DFT results

Formula; Space group; System; Theory; Remark; CBM effective mass [mₑ]
In2AlPAs2; P3m1; 6 GPa; r2SCAN meta-GGA; doubtful; 0.10
SnGeSi4N8; Pm; -; optB88-vdW; -; 0.43
BaCa2GaO4F; I4/mcm; -; r2SCAN meta-GGA; -; 0.45
AuAl3In2Se8; P-4; on the lattice of AgAl3In2Se8; mBJ; -; 0.25